Compound  System  Method  Remark  Result
SiO<sub>2</sub>(101) (α-cristobalite, single SiOH: 4.9 nm⁻²)  Ga atom (in C2H4Ga; bonded to 2 C, and to 2 O of the surface) of the adsorbed product of the step O-GaEt2* → O-Ga(CH2CH2)* + C2H6 (earlier: GaEt3 binds at O-H and loses Et as C2H6), coverage 0.61 × 10¹⁴ cm⁻²  r2SCAN ΔSCF on r2SCAN+rVV10 geometries  not checked against measurements; the product may have lower forms  Ga 2p3/2 chemical shift relative to Ga bonded to 3 C in gaseous triethylgallium 0.38 eV; initial-state part of the Ga 2p3/2 shift (relative to Ga bonded to 3 C in gaseous GaEt3) 0.75 eV; final-state (screening) part of the Ga 2p3/2 shift (relative to Ga bonded to 3 C in gaseous GaEt3) -0.37 eV
bare (010) β-Ga<sub>2</sub>O<sub>3</sub>  surface Ga atom (bonded to H and 3 O; 0.1 Å above the adsorbate-free surface's top heavy atom) beside the adsorbed product of the step H2 → H* + H* (H2 dissociates at a bond to H), coverage 0.73 × 10¹⁴ cm⁻²  HSE06 ΔSCF on r2SCAN+rVV10 geometries  its lab check passed, but had no case like this; the surface is metastable, as it has a lower form; the product may have lower forms  Ga 2p3/2 CLS relative to the substrate component 0.02 eV
bare GaN(10-10)  surface Ga atom (bonded to H and 3 N; 0.1 Å above the adsorbate-free surface's top heavy atom; one of 2 alike) beside reacted trisilylamine (split into H7NSi3 (on N) and 2 × H (on Ga)), coverage 1.01 per nm²  r2SCAN ΔSCF on r2SCAN+rVV10 geometries  its lab check passed, but had no case like this; other products may be lower  Ga 2p3/2 CLS relative to the substrate component 0.37 eV; Ga 2p3/2 BE shift from the substrate line (initial-state part only) 0.23 eV; final-state (screening) contribution to the Ga 2p3/2 binding energy shift from the substrate line 0.14 eV
pristine In<sub>0.5</sub>Ga<sub>0.5</sub>As(110)  surface Ga atom (bonded to 3 As, and to C of the adsorbate; 0.7 Å below the adsorbate-free surface's top heavy atom) beside intact adsorbed CO, coverage 0.69 × 10¹⁴ cm⁻²  HSE06 ΔSCF on r2SCAN+rVV10 geometries  its lab check passed, but had no case like this; the alloy is an ordered stand-in  Ga 2p3/2 CLS relative to the substrate component 0.26 eV
bare Co(0001) surface  Ga atom (in C2H6Ga; bonded to 2 C, and to 3 Co of the surface) of the adsorbed product of the step GaMe3 → GaMe2* + Me*, coverage 1.19 × 10¹⁴ cm⁻²  r2SCAN ΔSCF on r2SCAN+rVV10 geometries  not checked against measurements; the product may have lower forms  work-function-corrected Ga 2p3/2 core-level shift relative to Ga bonded to 3 C in gaseous GaMe3 (adsorbate-free surface Φ added) -1.98 eV; initial-state part of the Ga 2p3/2 shift (relative to Ga bonded to 3 C in gaseous GaMe3, after adding the adsorbate-free surface's work function) 1.15 eV; final-state (screening) part of the Ga 2p3/2 shift (relative to Ga bonded to 3 C in gaseous GaMe3, after adding the adsorbate-free surface's work function) -3.13 eV
pristine TiN(100)  Ga atom (in C2H6Ga; bonded to 2 C, and to N and Ti of the surface) of the adsorbed product of the step GaMe3 → GaMe2* + Me*, coverage 0.86 × 10¹⁴ cm⁻²  RPBE ΔSCF on r2SCAN+rVV10 geometries  not checked against measurements; the program warned about the relaxation's electronic state; the product may have lower forms  work-function-corrected Ga 2p3/2 core-level shift relative to Ga bonded to 3 C in gaseous GaMe3 (adsorbate-free surface Φ added) -4.18 eV